ZrS2, sheet, two layers, parallel, S over a deeper S | LDA | ionization potential: 6.45 eV
tetragonal SnTiO4 (No. 113), periodic 4/4 multilayer | PBEsol | volume: 11.3 Å³ per atom
orthorhombic Sn2Cd2SSe2Te (No. 25), periodic 2/2 multilayer | LDA | formation energy: -0.37 eV per atom
monoclinic Sn4S4SeTe3 (No. 8) | r²SCAN | density of states within about 0.4 eV of the Fermi level: 0.163 states/eV per atom
monoclinic PbSnS2 (No. 11), periodic 4/4 multilayer | LDA | hole mass (harmonic mean over directions): 0.304 m_e
PtS2, 2D sheet, bilayer, 180° twist, S on top of S | r2SCAN+D3(BJ)+SOC | binding energy of the two layers: 0.219 J/m²
InSbSeTe2, sheet, two layers, parallel, Te over In | PBE+D3(BJ) | lattice constant a: 4.174 Å | mean distance to the nearest neighbour: 2.931 Å | height between the outermost atoms: 16.58 Å | spacing of the two layers' centres: 9.773 Å
hexagonal LaSrGe4 (No. 191), periodic 2/2 multilayer | LDA | density of states within about 0.4 eV of the Fermi level: 0.497 states/eV per atom
ZrSeTe, 2D sheet, two monolayers in the same orientation, selenium above selenium | LDA | density of states within about 0.2 eV of the Fermi level: 0.264 states/eV per atom
GaS, 2D sheet, double layer, 180° relative rotation, S facing a hollow of the other layer | vdW-DF-cx | ionization potential: 6.04 eV
tetragonal Ta4NiCo (No. 129), periodic 2/2 multilayer | SevenNet-0 (machine-learned potential) | volume: 17.3 Å³ per atom
tetragonal TaYO4 (No. 119) | MACE-MPA-0 (machine-learned potential) | highest zone-centre vibration of the computed cell: 671.3 cm⁻¹
orthorhombic AlMgIr2Y2 (No. 51), periodic 1/1 multilayer | WC | density of states within about 0.4 eV of the Fermi level: 0.620 states/eV per atom
rhombohedral NiCoSi2Ge2 (No. 160), periodic 2/2 multilayer | PBEsol | formation energy: -0.37 eV per atom
cubic CsPbBr3 (Pm-3m) | r²SCAN | mean electron effective mass: 0.23 electron masses
tetragonal SnPbSSe (No. 123) | LDA | volume: 25.3 Å³ per atom
orthorhombic Al2VScSb2 (No. 22) | r²SCAN (remark: doubtful: it includes the strain energy of another functional's geometry) | formation energy: -0.16 eV per atom
trigonal MoVSSeTe2 (No. 156), periodic 1/1 multilayer | PBE+D3(BJ) | formation energy: -0.54 eV per atom
wurtzite CdS | PBEsol | hole mass (harmonic mean over directions): 0.323 m_e [experiment: hole mass 0.8 m_e (wurtzite)]
monoclinic Au2Ag2Pt (No. 13), periodic 2/2 multilayer | PBEsol | volume: 16.3 Å³ per atom
BiSbSTe2, 2D sheet, bilayer, parallel stacking, Te over Sb | HSE06@PBE (remark: doubtful) | electron affinity: 4.12 eV
monoclinic PtPdGeSi (No. 4), periodic 2/2 multilayer | PBE | volume: 16.0 Å³ per atom
monoclinic PdPtTe2SeS (No. 6), periodic 2/2 multilayer | PBE+D3(BJ) | density: 8.917 g/cm³ | mean distance to the nearest neighbour: 2.558 Å | lattice constant a: 4.790 Å | lattice constant b: 3.871 Å | lattice constant c: 13.41 Å | β of the conventional cell: 90.18 °
rhombohedral Sc2PBi (No. 166) | PBEsol | volume: 21.7 Å³ per atom